Computed values

amorphous indium gallium oxide with an atomic In:Ga ratio of 1:5, 11 non-hydroxyl O atoms (those within 4 Å of the defect) at interstitial H (charge -1; as a hydroxyl; nearest metals Ga at 2.4 Å, Ga at 2.4 Å, In at 2.5 Å, In at 2.6 Å and Ga at 3.0 Å) by r²SCAN (remark: not checked against measurements; a learned potential made the glass; metals trap two of the electrons, and in HSE06 such forms are almost never as stable as charge +1; without the cell's charged background, about 0.2 eV higher per unit of positive charge) => average initial-state O 1s BE shift vs. the same atoms in the defect-free cell -0.18 eV